DFT results

At the SevenNet-0 (machine-learned potential) level, TiTaC2 in R-3m (+1.6% uniaxial strain along [1-100]) shows a strain energy of 2.553 meV atom⁻¹ and a uniaxial stress (tension positive) of 4.724 GPa.

According to PBE+D3, Mg3PAs in Pmm2 (ε_biax = +1% in the (001) plane) has a strain energy of 1.837 meV atom⁻¹ and an average in-plane stress (tensile positive) of 1.161 GPa.

At the rigid-ion Morse (force field) level, MgZn2O3 in P3m1 ((10-10) biaxial strain, ε_∥ = -4.5%, ε_⊥ = 0) shows a strain energy of 47.77 meV atom⁻¹ and an average in-plane stress (tensile positive) of -15.86 GPa.

At the PET-OMat-S (machine-learned potential) level, a free-standing 2D crystal of SnMoSe4 (uniaxial strain of +2.4% in the sheet plane, transverse to the shortest primitive vector) shows a strain energy of 3.536 meV atom⁻¹ and an in-plane uniaxial stress (+ tensile, − compressive) of 1.218 N/m.

At the DFT-PBE level, ordered Sn0.5Si0.5O2 in Pnc2 (sheared by +3.38% between the [001] and [010] axes) shows a strain energy of 1.053 meV atom⁻¹ and a shear stress τ of 0.966 GPa.

At the DFT-PBE level, ordered Sn0.5Ge0.5O2 in Cmmm (under uniaxial strain of +1.5% in the [100] direction, other dimensions fixed) shows a strain energy of 2.695 meV atom⁻¹ and a uniaxial stress (tension positive) of 5.557 GPa.

At the PET-OMat-S (machine-learned potential) level, TaVMoSi6 in P2 (ε_biax = -2.4% in the (001) plane) shows a strain energy of 22.56 meV atom⁻¹ and an average in-plane stress (tensile positive) of -11.36 GPa.

According to rigid-ion Morse (force field), MgO in Fm-3m (+2% biaxial strain in the (001) plane) has a strain energy of 7.068 meV atom⁻¹ and an average in-plane stress (tensile positive) of 5.642 GPa.

At the Tersoff (force field) level, GeSi11 in C2 (sheared by +2.25% between the [100] and [010] axes) shows a strain energy of 2.208 meV atom⁻¹ and a shear stress τ of 1.555 GPa.

At the PET-OMat-S (machine-learned potential) level, ordered Ge1.5Si1.5N4 in R3 ((10-10) biaxial strain, ε_∥ = -2.4%, ε_⊥ = 0) shows a strain energy of 21.27 meV atom⁻¹ and an average in-plane stress (tensile positive) of -13.93 GPa.

According to PET-OMat-S (machine-learned potential), ordered Sn0.5Ge0.5Se in R-3m (sheared by +5.4% between the [11-20] and [1-100] axes) has a strain energy of 6.816 meV atom⁻¹ and a shear stress τ of 1.621 GPa.

At the SevenNet-l3i5 (machine-learned potential) level, ordered CuIn0.5Al0.5O2 in P-3m1 (ε_biax = +3% in the (10-10) plane) shows a strain energy of 20.40 meV atom⁻¹ and an average in-plane stress (tensile positive) of 8.681 GPa.

According to LAK, ordered GaP0.5Sb0.5 in P-4m2 (ε_biax = +1.5% in the (001) plane) has a strain energy of 3.198 meV atom⁻¹ and an average in-plane stress (tensile positive) of 1.669 GPa.

According to DFT-r2SCAN, NaScF4 in P-6 (ε_biax = -1% in the (11-20) plane) has a strain energy of 1.487 meV atom⁻¹ and an average in-plane stress (tensile positive) of -1.810 GPa.

At the DFT-r2SCAN level, Ba2SrTi3O9 in Cmmm (uniaxial strain ε = -1.6% along [100]) shows a strain energy of 3.257 meV atom⁻¹ and a uniaxial stress (tension positive) of -4.975 GPa.

At the DFT (LDA) level, InAlBi2 in P-4m2 (+2.4% biaxial strain in the (001) plane, other dimensions held) shows a strain energy of 11.09 meV atom⁻¹ and an average in-plane stress (tensile positive) of 2.039 GPa.

According to CHGNet 0.3.0 (machine-learned potential), ScBi2FeO6 in R3 (ε_biax = -1% in the (0001) plane) has a strain energy of 1.619 meV atom⁻¹ and an average in-plane stress (tensile positive) of -1.928 GPa.

According to optB86b-vdW, TaNbC in P-3m1 ((11-20) biaxial strain, ε_∥ = +1.5%, ε_⊥ = 0) has a strain energy of 11.05 meV atom⁻¹ and an average in-plane stress (tensile positive) of 8.241 GPa.

At the MACE-MPA-0+D3(BJ) (machine-learned potential) level, ordered In0.75Ga0.25Se in P3m1 (uniaxial strain ε = -2% along [1-100]) shows a strain energy of 2.174 meV atom⁻¹ and a uniaxial stress (tension positive) of -1.194 GPa.

According to MACE-MPA-0 (machine-learned potential), zinc blende GaN (ε_biax = +2.4% in the (001) plane) has a strain energy of 8.876 meV atom⁻¹ and an average in-plane stress (tensile positive) of 5.068 GPa.

According to DFT-PBE, OsRuAl4 in C2/m (sheared by +3.6% between the [010] and [100] axes) has a strain energy of 9.839 meV atom⁻¹ and a shear stress τ of 6.252 GPa.

At the PET-MAD-S 1.6 (machine-learned potential) level, ZrTi5 in P-6m2 (uniaxial strain ε = +1% along [11-20]) shows a strain energy of 0.128 meV atom⁻¹ and a uniaxial stress (tension positive) of 0.553 GPa.

At the MACE-MPA-0 (machine-learned potential) level, ordered Cd0.5Hg0.5S0.5Te0.5 in P3m1 (uniaxial strain ε = -1.2% along [0001]) shows a strain energy of 0.698 meV atom⁻¹ and a uniaxial stress (tension positive) of -0.580 GPa.

According to PET-OMAD-S+D3(BJ) (machine-learned potential), a free-standing 2D crystal of Hf3S5Se (both in-plane lattice constants changed by -0.75%) has a strain energy of 1.137 meV atom⁻¹ and an avg. in-plane σ_2D (tension > 0) of -0.664 N/m.